| crystal | symmetry | case | functional | remark | unrelaxed formation energy [eV] | change of net moment [μB] |
|---|---|---|---|---|---|---|
| Co1 Zr2 | I4/mcm, tetragonal | neutral V_Zr defect, Zr-rich growth conditions | r2SCAN meta-GGA | ends as Co on Zr's site beside a vacancy of Co | 3.22 | 0.2 |